Simulation summary

With hybrid DFT (HSE06), we obtain for complex of one oxygen vacancy and 2 hydrogen atoms near the m-HfO2(001)/a-SiO2 interface (located in the monoclinic-phase HfO2, 0.2 Å off interface #1) (remark: one site in one model) a net spin moment (charge state 0) of 0.00 μB.